{"compound": "Cd2 Hf3 Mg1 N6", "space_group": "P31m", "method": "N12-SX", "remark": "doubtful: it includes the strain energy of another functional's geometry", "ΔH_mix relative to MgHfN2 (P3m1) and CdHfN2 (P3m1) [meV per atom]": -0.088}